Compound	Case	Method	Remark	Result
step TiF2* + H* → TiF* + HF* on the Al-terminated γ-TiAl(110) surface	-	harmonic transition-state theory on RPBE//rev-vdW-DF2	may include the slab's own magnetism; the saddle is only one stage's, and another may be higher; DFT didn't follow the whole path	log10 of the forward rate constant in s⁻¹ (200 °C, per site at unit coverages) -10.7; log10 of the forward rate constant in s⁻¹ (300 °C, per site at unit coverages) -6.1; log10 of the forward rate constant in s⁻¹ (400 °C, per site at unit coverages) -2.9; log10 of the backward rate constant in s⁻¹ (300 °C, per site at unit coverages) 10.5
H interstitial in a TaN(001)/amorphous HfO2/TaN(001) stack containing 4.8 additional O per nm²	3.2 Å inside the electrode from interface 1, 8.0×10¹³ per cm²	HSE06	one site in one model	Bader charge of the H atom -0.51 e
surface decomposition of SiClF* to SiF* + Cl* on the Si termination of Mo5Si3(110)	-	rev-vdW-DF2	not checked against measurements	reaction energy (each species adsorbed separately) -0.25 eV
a-SiOCN (11 at.% H, Si40O40N18C10H14 supercell)	reaction Si-C + H2 → Si-H + H-C of one molecule with one Si-C bond, at one 1.98 Å bond picked for a low transition state, with the attacked Si bonded to 2 O, 1 N and 1 C, and the leaving C to 2 H and 2 Si at angles of 97°, 109° and 140° to the bond	PBE0-D3(BJ) on r²SCAN+rVV10 geometries	not checked against measurements; the glass is a bond-switching model	energy of the molecule beside the bond before it reacts (relative to the free gas and the empty glass) -0.16 eV